DFT results

Q: What does r²SCAN+rVV10 give for a supported Au_3 cluster on Ru(0001) with a quarter-monolayer (2×2) adlayer of hcp-site O (energetically preferred 3D or upright adsorption geometry) (remark: the slab's magnetism may be an artefact)?
A: The shortest Au-Au distance within the cluster is 2.60 Å, the shortest distance to a surface Ru atom is 2.64 Å, the net Bader charge on the cluster is -0.36 e, the net Hirshfeld spin moment on the cluster is 0.0 μB and the adhesion energy against the free cluster frozen in this shape (positive if bound) is 5.76 eV.

Q: What does HISS give for a-HfO₂/a-In₃GaZn₂O₈ interface with a nearby oxygen vacancy (6.3 Å into the amorphous In3GaZn2O8 from interface 2, total charge 0, reaction: the O vacancy + H2 → 2 H on its cations) (remark: one path at one site in one model; may include a change elsewhere in the stack; not checked against measurements)?
A: The forward barrier is 0.75 eV, the reverse barrier is 1.29 eV and the reaction energy (final less initial state) is -0.54 eV.

Q: What does rev-vdW-DF2 on r²SCAN+rVV10 geometries give for one Ar atom on free-standing monolayer 1H-MoS2 with O in place of one S of the upper face (remark: r2SCAN+rVV10 missed its lab check on the few such cases measured)?
A: The adsorption energy (in its physisorption well on the upper side, negative if bound) is -0.141 eV.

Q: What does r²SCAN give for MoSi₂ (moly disilicide) [I4/mmm] (C11b structure, (110)[11̄1] shear, all other stress components relaxed)?
A: The strain normal to the plane (at 21% shear strain) is 3.0 %, the strain normal to the plane (at 24.5% shear strain) is 3.8 %, the strain normal to the plane (at 28% shear strain) is 4.8 % and the strain normal to the plane (at 31.5% shear strain) is 5.7 %.

Task: estimate the HSE06 on r²SCAN geometries result for a Ga atom (bonded to 4 O; 3.45 Å from the defect) at interstitial H (charge +1; as a hydroxyl; nearest metals In at 2.6 Å, In at 2.7 Å, Ga at 2.8 Å, In at 2.8 Å and Ga at 2.9 Å) in a-In-Ga-O (cation ratio In:Ga = 1:1) (remark: such values missed their lab check; a learned potential made the glass).
Answer: quadrupole coupling C_Q of ⁷¹Ga -7.1 MHz

Task: estimate the r²SCAN-D4//ωB97X-D3(BJ) result for the ionizing collision of an electron with a free OsOCl molecule producing OsCl + O⁺ + 2e (remark: not checked against measurements).
Answer: thermochemical threshold energy at 0 K 19.99 eV

Q: What does LAK + Boltzmann transport with a constant mean free path give for CdPt₂Sr₂ [Immm] (structure optimized with r2SCAN, axes chosen so that c > b > a) (remark: the same calculation in r2SCAN missed its lab check)?
A: The apparent carrier density from the size of the mean Hall coefficient at 295 K is 6.97 ×10²² cm⁻³ and the Hall mobility at 295 K per nm of mean free path is 0.550 cm²/(V s).

Task: estimate the r²SCAN-D4//ωB97X-D3(BJ) result for the product complex of the gas-phase ligand exchange Ru(CH3)Cp(CO)2 + AlH3 → RuHCp(CO)2 + AlH2(CH3) (multiplicity: singlet) (remark: not checked against measurements).
Answer: enthalpy at 298 K relative to the separated reactants -127.7 kJ/mol

Q: What does transition-state theory on rev-vdW-DF2//r²SCAN+rVV10 give for the reaction [C2H5O]* + Hf(NMe2)4 → NMe2* + [C2H5O]Hf(NMe2)3 (Hf(NMe2)4 = tetrakis(dimethylamido)hafnium) at a full inhibitor layer of ethanol (bound by EtOH + OH* → C2H5O* + H2O; 5.9 per nm²) on amorphous HfO2 with 6.7 OH per nm² (1.19 nm² cell, gas at 10 Pa) (remark: not checked against measurements; from a constrained structure, not a true saddle; one patch of a glass that a learned potential made; with estimated vibrations)?
A: The Arrhenius activation energy of the reaction from the adsorbed state (250 °C) is 2.67 eV, the log10 of the rate constant of the reaction from the adsorbed state in s⁻¹ (250 °C) is -18.3, the log10 of the reverse rate constant in s⁻¹ (250 °C) is -6.9 and the log10 of the reaction probability per collision (250 °C) is -31.9.

Task: estimate the transition-state theory on r²SCAN-D4//PBE0-D3(BJ) result for the gas-phase reaction Nb(OMe)5 + H2O → Nb(OH)(OMe)4 + MeOH (remark: not checked against measurements; the saddle lies below the separated products; the reactants first form a complex; the barrier from the reactants' complex may be much higher).
Answer: log10 of the rate per molecule in s⁻¹ under 100 Pa of the co-reactant (200 °C) 4.4, log10 of the rate per molecule in s⁻¹ under 100 Pa of the co-reactant (300 °C) 3.9 and log10 of the rate per molecule in s⁻¹ under 100 Pa of the co-reactant (400 °C) 3.6

Q: What does rev-vdW-DF2 give for the splitting of surface-bound Al(N(CH₃)₂)F into adsorbed Al(N(CH₃)₂) and one fluorine adatom on an Al₃Ti(110) slab terminated by aluminum?
A: The Al-F distance in the transition state (breaking bond) is 3.42 Å, the magnitude of the transition state's imaginary frequency (rigid slab) is 107 cm-1, the net Bader charge on the adsorbate in the transition state is -1.45 e and the zero-point correction to the forward barrier is -0.03 eV.

Q: What does r²SCAN ΔSCF give for a Ga atom (neighbours O at 1.79, 1.86, 1.86 and 1.89 Å; nearest metal Zn at 3.11 Å) in a-InGaZnO₄ (cooling rate 270 K/ps) (undefected host, quenched structure no. 2) (remark: not checked against measurements; a learned potential made the glass)?
A: The core-level Ga 2p binding-energy shift (relative to its element's mean in the defect-free film) is 0.24 eV.